First-principles data

Compound & Symmetry & Case & Functional & Remark & Calculated band gap [eV] \\
\hline
Y3Al3Ti2O12 & Ia-3d & - & HSE06 & - & 2.63 \\
BSe & R$\bar{3}$m & start: r²SCAN & GW (G₀W₀@r2SCAN) & - & 3.04 \\
VAgB$_{2}$O$_{6}$ & Cmc2$_{1}$ & - & r2SCAN & - & 1.53 \\
Nd$_{11}$Se$_{8}$S$_{8}$ & P$\bar{4}$ & - & r2SCAN & 4f levels left out & 0.00 \\